Calculated properties

Compound  Case  Theory  Remark  Result
clean Si(001)-(2×1) surface  band of the scissor of GeH2 bonded to two Ge (mixed with the scissor of GeH2 bonded to Ge; one mode per cell) at the reacting site after the step Ge2H6(g) → Ge2H5* + H* (at neighbouring atoms of two dimers in one row (bare Si and bare Ge)), 2.4 nm² cell  DFT-PBEsol  the product may have lower forms  harmonic vibrational wavenumber ν̃ 806 cm-1
β-Si3N4(0001) with 6.0 NH2 and 6.0 NH per nm²  reaction N-H* + HfI4 → N-HfI3* + HI (first ligand exchange), 1.50 nm² cell  transition-state theory on rev-vdW-DF2//r2SCAN+rVV10  r2SCAN+rVV10 missed its lab check on barriers; a lower path may exist; the products lie above the transition state  log10 of the rate coefficient in s⁻¹ for crossing the barrier out of the adsorbed state at 400 °C 9.0